compound & system & method & remark & adsorption energy penalty vs. the clean surface (positive = weaker binding) [eV] \\
\hline
NH$_{2}$NH(ads) on Mo(110) with an initial acetylacetonate coverage of 2.3 per nm² & 1.75 nm² cell, acac: acetylacetonate & rev-vdW-DF2 & this method missed its lab check on clean surfaces; the layer has a lower arrangement that the search missed; the clean surface's cell may differ in width & 0.42 \\
NO on rhodium(111) with a Me-amd precoverage of 2.5 per nm² & 1.57 nm² cell, Me-amd: N,N'-dimethylacetamidinate & optB88-vdW//rev-vdW-DF2 & the same calculation in rev-vdW-DF2 missed its lab check on clean surfaces; the clean surface's cell may differ in width & -0.25 \\
N2H4 adsorbed on Ir(211) precovered with 1.6 (MeCp) per nm² & 1.82 nm² cell & rev-vdW-DF2 & this method missed its lab check on clean surfaces; the clean surface's cell may differ in width & 0.43 \\
Al(CH$_{3}$)$_{3}$ on the (10$\bar{1}$5) surface of ruthenium precovered with 7.4 CH$_{3}$ species per nm² & A = 1.35 nm² & RPBE//rev-vdW-DF2 & the same calculation in rev-vdW-DF2 missed its lab check on clean surfaces; a bond is so stretched that an adsorbate may be little more than its pieces; the layer rearranges into a higher form than its reference, and a lower one may exist; an adsorbed state may be short-lived; it may split as it lands & 2.82 \\